{"formula": "hexagonal cesium yttrium oxide (CsYO₂)", "sg": "P6₃/mmc, no. 194", "case": "under 10 GPa", "xc": "PET-MAD-S 1.6 (machine-learned potential)", "elastic stiffness coefficient c44 [GPa]": 35.01, "Poisson's ratio νH in the Hill approximation": 0.305, "polycrystalline P-wave velocity [km s⁻¹]": 5.579, "transverse wave speed cT in a polycrystalline solid [km s⁻¹]": 2.957, "θD from elastic constants [K]": 384.7}
{"formula": "tetragonal intermetallic HfTiNbSn", "sg": "P4mm, no. 99", "case": "+1.6% (001) biaxial strain, out-of-plane dimension fixed", "xc": "PBEsol+SOC", "average DOS within approximately ±0.2 eV of the Fermi level [states/eV per atom]": 0.737, "average Fermi velocity [10⁵ m/s]": 3.460, "E_strain [meV atom⁻¹]": 8.528, "mean in-plane stress σ∥ (positive = tensile) [GPa]": 4.369}
{"formula": "Be2Zn2S3Se", "sg": "P3m1", "xc": "HSE03", "calculated energy gap [eV]": 3.14}
{"formula": "tetragonal ordered CsSrAs₀.₅Sb₀.₅", "sg": "P4mm, no. 99", "xc": "SevenNet-0 (machine-learned potential)", "remark": "doubtful: it relaxed to a cell whose proportions differ from the given one's by over 8%", "bulk modulus [GPa]": 16}